Task: estimate the DFT (PBEsol) result for the SnAuCu (001) surface (I4/mmm, No. 139) (slab thickness = 19.4 Å).
Answer: near-Fermi-level density of states (DOS, window half-width ≈ 0.2 eV) 0.436 states/eV per atom

Q: What does PBE+D3(BJ) give for a sheet of 2H-SnS2 (P-3m1) (2 layers)?
A: The energy of cleavage is 0.33 J/m².